DFT results

At the scalar-relativistic ωB97M-V level, the isolated neutral Sr–Nb diatomic system (lowest electronic state found, head-on collision, vs. center-of-mass energy) (remark: not checked against measurements) shows a distance of closest approach (at 1000 eV) of 0.648 Å and a distance of closest approach (at 3000 eV) of 0.4639 Å.
According to scalar-relativistic LDA, the isolated neutral Ca–Mo diatomic system (lowest electronic state found, head-on collision, vs. center-of-mass energy) (remark: not checked against measurements) has a distance of closest approach (at 1 eV) of 1.832 Å, a distance of closest approach (at 3 eV) of 1.691 Å, a distance of closest approach (at 10 eV) of 1.509 Å, a distance of closest approach (at 30 eV) of 1.298 Å, a distance of closest approach (at 100 eV) of 1.033 Å and a distance of closest approach (at 300 eV) of 0.804 Å.
According to scalar-relativistic ωB97M-V, the isolated neutral Ar–Pt diatomic system (lowest electronic state found, head-on collision, vs. center-of-mass energy) (remark: not checked against measurements; lacks spin-orbit coupling, which matters here) has a distance of closest approach (at 1 eV) of 1.975 Å, a distance of closest approach (at 3 eV) of 1.802 Å, a distance of closest approach (at 10 eV) of 1.578 Å, a distance of closest approach (at 30 eV) of 1.347 Å and a distance of closest approach (at 100 eV) of 1.077 Å.
At the scalar-relativistic Hartree-Fock level, an isolated pair of neutral Ne and Lu atoms (lowest electronic state found, head-on collision, by centre-of-mass energy) (remark: not checked against measurements) shows a distance of closest approach (at 1000 eV) of 0.505 Å and a distance of closest approach (at 3000 eV) of 0.3462 Å.